Computed values

| crystal | symmetry | case | theory | remark | result |
|---|---|---|---|---|---|
| Sr2TiGeO6 | Fm-3m | - | r2SCAN | - | formation energy ΔE$_{cp}$ relative to the most competing phases 9 meV/atom |
| CdBe$_2$Se$_3$ | Cmc2$_1$ | - | HSE06 | - | mean atomic volume 20.2 A^3/atom |
| NaAgSc$_6$I$_{12}$ | R$\bar{3}$ | - | r2SCAN+rVV10 | - | formation enthalpy -1.22 eV per atom |
| Hg3(BF4)2F4 | C2/c | (100) surface | HSE06, as a correction to r2SCAN+rVV10 | a learned potential puts a cut that couldn't be used 0.07 J/m² lower | HSE06-calculated ionization energy (IE) 9.47 eV; HSE06 electron affinity of the most stable surface 5.79 eV |
| MgZrCl$_6$ | P$\bar{3}$1c | - | r2SCAN | - | calculated density 2.52 g/cc; formation energy ΔE$_{cp}$ relative to the most competing phases -10 meV/atom; energy of cohesion 4.01 eV per atom |
| NiVO3 | P-1 | - | r2SCAN | - | calculated energy gap 0.47 eV |
| Y$_2$V$_2$Si$_3$O$_{12}$ | I$\bar{4}$2d | - | r2SCAN+U+rVV10 | - | G 65 GPa; modulus of elasticity in tension 172 GPa |
| BaLaYSiO$_3$N$_2$ | Fmmm | - | PBEsol, at the ground state's structure | - | Ce(III) 5d level depth below E$_C$ (est.) 0.30 eV |